Calculated properties

RPBE//r²SCAN+rVV10 gives the reaction B-O-H* + InMe3 → B-O-InMe2* + CH4 (next cycle's ligand exchange; following O-H* + BCl3 → O-BCl2* + HCl and then O-BCl2* + H2O → O-BCl(OH)* + HCl and then O-BCl(OH)* + H2O → O-B(OH)2* + HCl; the grafted B is bonded to one O of the surface) on α-cristobalite SiO2(101) with 4.9 single silanols per nm² (1.63 nm² cell) (remark: r2SCAN+rVV10 missed its lab check on barriers) an activation barrier (from the adsorbed state) of 0.64 eV, a transition-state energy (relative to the separated reactants) of 0.70 eV and an overall barrier (largest rise from any state to a later one, desorption included) of 0.70 eV.

HSE06-D3(BJ)//r²SCAN+rVV10 predicts that the reaction AsH3(g) → AsH2* + H* (dissociative adsorption; AsH2 goes to the Ga atom and H to the As atom) at two bonded surface atoms (bare Ga and bare As) on GaAs (110) (clean surface, in-plane strain +3.0%) (A = 1.44 nm² per surface cell) (remark: r2SCAN+rVV10 missed its lab check on barriers) has an activation barrier (from the adsorbed state) of 1.16 eV, a transition-state energy (relative to the separated reactants) of 0.32 eV and a reverse barrier of 1.31 eV.

RPBE//r²SCAN+rVV10 predicts that the etch step (*Si)2(*SiH)Si• + SF6(g) → (*Si)2(*SiH)SiF + SF5(g) (the dangling bond taking F from SF6) on Si(100)-2×1 with the dangling bond of every dimer atom saturated by one H (simulation cell of 1.18 nm²) (remark: r2SCAN+rVV10 missed its lab check on barriers; semilocal DFT tends to lower or remove radicals' barriers) has an activation barrier (from the adsorbed state) of -0.03 eV, a transition-state energy (relative to the separated reactants) of 0.15 eV, a reverse barrier (from the adsorbed products) of 1.85 eV and an overall barrier (largest rise from any state to a later one, desorption included) of 0.18 eV.

HSE06-D3(BJ)//r²SCAN+rVV10 gives the ligand transfer O* + TaF5 → O-TaF4* + F*, which hands F to a top In atom (originally bonded to 5 O) on clean In2O3(111) slab with the bixbyite structure (surface area of 1.78 nm² per cell) (remark: not checked against measurements; a higher saddle may lie on the way; the barrier may be largely the molecule's release from another site; the ligand ends on another atom) an activation barrier (from the adsorbed state) of 1.19 eV, a transition-state energy (relative to the separated reactants) of -1.66 eV, a reverse barrier of 0.51 eV and an overall barrier (largest rise from any state to a later one) of 1.19 eV.

HSE06-D3(BJ)//r²SCAN+rVV10 predicts that the etch step (*NH)(*O)SiF2 + HF(g) + HF(g) → (*NH)SiF3 + *OH + HF(g) (HF breaking the Si-O back bond, with a second HF as the proton's relay; once the site has reacted with 1 HF) on amorphous Si2N2O with 1.7 × 10¹⁴ NH2/cm², 3.4 × 10¹⁴ OH/cm² and 3.4 × 10¹⁴ NH/cm² (at the Si initially bonded to F at 1.58 and 1.60 Å, O at 1.62 Å and N at 1.68 Å, breaking its 1.62 Å bond, 1.18 nm² cell) (remark: r2SCAN+rVV10 missed its lab check on barriers; a higher saddle may lie on the way; a proton is already shared or passed in the adsorbed state; its edge-sharing tetrahedra may be unusually reactive; one patch of a glass that a learned potential made; one site of one small amorphous model; the saddle covers only a later part of the step; the surface is metastable, as it has a lower form) has an activation barrier (from the adsorbed state) of 1.99 eV.

ωB97M-V//r²SCAN+rVV10 with a CCSD(T) cluster correction gives the etch step (*N)2(*NH)SiF + HF(g) + H2O(g) → (*N)2SiF2···*NH2 + H2O(g) (HF adding across the Si-N back bond (to *NH), with H2O as the proton's relay) on β-Si3N4(0001) passivated by 6.0 NH2 and 6.0 NH per nm² (surface area of 1.50 nm² per cell) (remark: r2SCAN+rVV10 missed its lab check on barriers; a lower path may exist) an activation barrier (from the adsorbed state) of 1.69 eV, a transition-state energy (relative to the separated reactants) of 0.49 eV, a reverse barrier (from an intermediate) of 0.96 eV and an overall barrier (largest rise from any state to a later one, desorption included) of 1.69 eV.

rev-vdW-DF2//r²SCAN+rVV10 gives the reaction Si-H* + ZrCp(NMe2)3 → Si-Zr(C5H5)(NMe2)2* + HNMe2 (ligand exchange on a hydrogen-ended surface) on H/Si0.5Ge0.5(100)-(2×1) with 1 H on every dimer atom (A = 1.22 nm² per surface cell) (remark: not checked against measurements; a lower path may exist; one random arrangement of the alloy) an activation barrier (from the adsorbed state) of 0.51 eV, a transition-state energy (relative to the separated reactants) of -0.11 eV, a reverse barrier (from the adsorbed products) of 0.50 eV and an overall barrier (largest rise from any state to a later one, desorption included) of 0.51 eV.

HSE06-D3(BJ)//r²SCAN+rVV10 with a ωB97M-V cluster correction gives the reaction Cl* + H* → HCl(g) (recombinative desorption) at two top atoms that face each other across a trough (Ge-Cl and Sn-H) on Ge(110) surface with all other surface sites capped by H (A = 1.36 nm² per surface cell) (remark: r2SCAN+rVV10 missed its lab check on barriers; no saddle was found) an activation barrier of 2.53 eV.